B diffusion along the Σ3(112)[1-10] symmetric tilt GB in bcc W / GGA-PBEsol (remark: the same calculation in r2SCAN missed its lab check) / energy of interstitial B above the most favourable B configuration there: 0.00 eV